{"formula": "intermetallic SrMgAg₅", "sg": "#119", "xc": "r2SCAN meta-GGA", "volume [Å³/atom]": 20.7}
{"formula": "Sr4MgO5", "sg": "I4/mmm", "xc": "r2SCAN meta-GGA", "volume [Å³/atom]": 15.9}
{"formula": "Sc3AlO", "sg": "Cmmm", "xc": "r2SCAN+D3(BJ)-ATM", "volume [Å³/atom]": 16.8}
{"formula": "CuLi₄PBrCl", "sg": "#44", "xc": "r2SCAN meta-GGA", "volume [Å³/atom]": 21.1}
{"formula": "ordered YZn₂Al₁.₅Ga₀.₅", "sg": "#21", "xc": "r2SCAN+rVV10", "volume [Å³/atom]": 17.9}
{"formula": "BaIr", "sg": "R-3m", "case": "at 2 GPa", "xc": "r2SCAN meta-GGA", "remark": "doubtful: the run may have ended in a false, metastable or unconverged electronic or spin state", "volume [Å³/atom]": 33.4}
{"formula": "NaScAg2Cl6", "sg": "R3", "case": "+0.75% biaxial strain in the (0001) plane", "xc": "GGA-PBEsol", "volume [Å³/atom]": 23.3}
{"formula": "ordered AlP₀.₅As₀.₅", "sg": "#166", "case": "+2.4% biaxial strain parallel to (0001)", "xc": "HSE06 hybrid DFT", "volume [Å³/atom]": 17.5}